Calculated properties

1. Ga2GePd5 in Pbam: r2SCAN atomic volume 15 Å3/atom